CrAl in #129, neutral Cr vacancy, 32-atom cell, Al-rich growth conditions by MACE-MPA-0 (machine-learned potential) -> energy of formation 1.65 eV
CaScPt2Al in #119, neutral Al on the Ca site, vs. pure elements, 25 atoms/cell by MACE-MPA-0 (machine-learned potential) -> energy of formation 1.63 eV
Hf5TiC6 in P4/mmm, neutral C vacancy (site 3 of 4), 48-atom cell, from the pure elements by r²SCAN -> energy of formation 1.05 eV
La2ScPt3Si4 in #115, neutral Pt on the Si site (site 2 of 3), vs. pure elements, 30 atoms/cell by optB88-vdW (remark: doubtful: it includes the strain energy of another functional's geometry) -> energy of formation 1.14 eV
Ba6PdAu2Ag in #146, neutral Pd on the Au site (7-fold site), vs. pure elements, 30 atoms/cell by vdW-DF2 (remark: doubtful: it includes the strain energy of another functional's geometry) -> energy of formation -0.01 eV
LiCuAl2Se4 in #121, neutral Cu vacancy, vs. pure elements, 32 atoms/cell by vdW-DF2 (remark: doubtful: it includes the strain energy of another functional's geometry) -> energy of formation 0.41 eV
PtCuPS2 in Cmc21, neutral Cu-on-Pt antisite, 30-atom cell, from the pure elements by PET-OMAD-S (machine-learned potential) -> energy of formation 2.06 eV
HgZn2S3 in #146, neutral Hg vacancy (site 1 of 2), vs. pure elements, 24 atoms/cell by GGA-PBEsol -> energy of formation 2.64 eV
In3Ga3P4Sb2 in #1, neutral Ga vacancy (next to 1 In, 1 P and 2 Sb), vs. pure elements, 36 atoms/cell by DFT-LDA (remark: doubtful: it includes the strain energy of another functional's geometry) -> energy of formation 2.05 eV
Sc4SeS2 in #166, neutral Sc vacancy (3-fold site), vs. pure elements, 28 atoms/cell by WC (remark: doubtful: it includes the strain energy of another functional's geometry) -> energy of formation 2.38 eV
ScNi2Ga in Fm-3m, neutral Ni vacancy, 32-atom cell, from the pure elements by MACE-MPA-0 (machine-learned potential) -> energy of formation 0.49 eV
MgGaSnN3 in #9, neutral Sn vacancy, vs. pure elements, 36 atoms/cell by r²SCAN+rVV10 (remark: doubtful: it includes the strain energy of another functional's geometry) -> energy of formation 7.72 eV
PdNi2Ge2Si in #99, neutral Ge vacancy (next to 4 Ni, 4 Pd and 1 Si), vs. pure elements, 24 atoms/cell by optPBE-vdW (remark: doubtful: it includes the strain energy of another functional's geometry) -> energy of formation -0.44 eV
MgV2O4 in #160, neutral Mg vacancy (6-fold site), vs. pure elements, 28 atoms/cell by HSE (remark: doubtful: it includes the strain energy of another functional's geometry) -> energy of formation 4.83 eV
Ca2Pt4ZnSn3 in P-4m2, neutral Pt vacancy (site 2 of 3), 30-atom cell, from the pure elements by r²SCAN+SOC (remark: doubtful: it includes the strain energy of another functional's geometry) -> energy of formation 0.61 eV
zinc telluride in #164, neutral Te on the Zn site, 36-atom cell, Zn-rich growth conditions by TM (remark: doubtful: it includes the strain energy of another functional's geometry) -> energy of formation 2.82 eV